Computed values

Compound; Symmetry; Case; Theory; Remark; Compression modulus [GPa]
Ga4C3; R-3m; in the Al4C3 lattice; SevenNet-0 (machine-learned potential); -; 167
Sr2HfO4; I4/mmm; at 15 GPa; r2SCAN; -; 199
Hf4Se; Pm-3m; -; MACE-MPA-0 (machine-learned potential); -; 123
MgY2; I4/mmm; -; PBEsol; -; 43
ScTaZn4; P63mc; -; PBEsol; -; 125
RbInBiH; P3m1; -; r2SCAN+rVV10; -; 22
Ag8Ge; I4/mmm; -; r2SCAN; -; 100
VAu2; Immm; -; r2SCAN; "not the ground state; doubtful: it relaxed to a cell whose proportions differ from the given one's by over 8%"; 137
Zr2FeSi2; C2/m; -; MACE-MPA-0 (machine-learned potential); -; 144
Ca2AlNbO6; Fm-3m; in the Sr2AlNbO6 lattice; SevenNet-l3i5 (machine-learned potential); -; 146
Sc4Tl4Te7Se; R3m; -; PET-OMAD-S (machine-learned potential); -; 37
ordered Zr0.75Ti0.25Bi; P3m1; -; r2SCAN; -; 86